DFT results

r²SCAN gives In2Al3P4Sb (Cm) a CBM effective mass of 0.34 m_0.